Calculated properties

rock-salt SnP in Fm-3m; r²SCAN (remark: not checked against measurements); product ρλ of resistivity and mean free path (constant mean free path): 9.18 ×10⁻¹⁶ Ω m²
rock-salt SnAs in Fm-3m, r2SCAN-optimized geometry; PBEsol; product ρλ of resistivity and mean free path (constant mean free path): 9.45 ×10⁻¹⁶ Ω m²
cubic Cu2TiAl in Fm-3m, r2SCAN-optimized geometry; HSE06; product ρλ of resistivity and mean free path (constant mean free path): 11.5 ×10⁻¹⁶ Ω m²
alpha-Pt2Si; PBEsol (remark: not checked against measurements); product ρλ of resistivity and mean free path (constant mean free path, along a): 17.2 ×10⁻¹⁶ Ω m²; product ρλ of resistivity and mean free path (constant mean free path, along c): 6.16 ×10⁻¹⁶ Ω m²; product ρλ of resistivity and mean free path (constant mean free path, averaged over directions): 10.8 ×10⁻¹⁶ Ω m²